Ca2ZnAl (Cmcm)
functional: DFT-PBEsol
K_0: 41 GPa

Mn2PtNi9 (P-3m1)
functional: LDA (VWN)
average DOS within approximately ±0.4 eV of the Fermi level: 1.414 states/eV per atom
DOS spin polarization near E_F: -11.52 %
largest local spin magnetic moment μ_spin: 3.155 Bohr magnetons

BaSrMgMoO₆ (F-43m)
functional: r2SCAN+D3(BJ)
highest Gamma-point phonon wavenumber of the calculated cell: 817.5 cm⁻¹

Cd₂SnS₂Te (P3m1)
functional: DFT-HSE06
remark: without LO-TO splitting
highest optical phonon frequency at Γ: 269 cm⁻¹

AlB2-type TaB₂
functional: WC
average DOS within approximately ±0.4 eV of the Fermi level: 0.332 states/eV per atom

wurtzite GaN (P63mc), +2% biaxial strain in the (10-10) plane
functional: WC
calculated band gap: 1.50 eV
expt.: unstrained GaN (P63mc): band gap = 3.3 eV (298 K)

CsNaLiTaS₄ (I-4)
functional: DFT-r2SCAN
highest Gamma-point phonon wavenumber of the calculated cell: 436.7 cm⁻¹
ΔE_mix vs. I-42m CsNa₂TaS₄ and I-42m CsLi₂TaS₄: -8.634 meV per atom

CrMo₂Fe₆Si₃ (Immm)
functional: DFT-r2SCAN
remark: doubtful: it relaxed to a cell whose proportions differ from the given one's by over 8%
average DOS within approximately ±0.4 eV of the Fermi level: 0.577 states/eV per atom
DOS spin polarization near E_F: 34.98 %
largest local spin magnetic moment μ_spin: 2.249 Bohr magnetons

delafossite AgAlO₂ (R-3m), -0.5% biaxial strain in the (0001) plane
functional: DFT-HSE06
calculated minimum direct band gap: 4.185 eV

BaCo₂B₂ (I4/mmm)
functional: OFR2
calculated band gap: 0.00 eV

LiBa₂CuO₄ (P4/mmm)
functional: HSEsol
K_0: 96 GPa

TaNb₂Mo₅ (I4/mmm)
functional: DFT-r2SCAN
lattice parameter a: 4.527 angstrom
c-axis lattice parameter: 12.81 angstrom
density: 10.71 g/cm3
avg. NN distance r_NN: 2.766 angstrom
shortest Ta–X distance (X in the first shell): 2.763 angstrom
distance from Ta to its farthest first-shell neighbor: 2.763 angstrom